Simulation summary

formula  symmetry  theory  E$_{form}$ [eV atom⁻¹]
cubic Pd$_{7}$Ge  No. 225  PET-OMat-S (machine-learned potential)  -0.21
trigonal CoPtNi$_{2}$Si$_{5}$  No. 156  r2SCAN meta-GGA  -0.36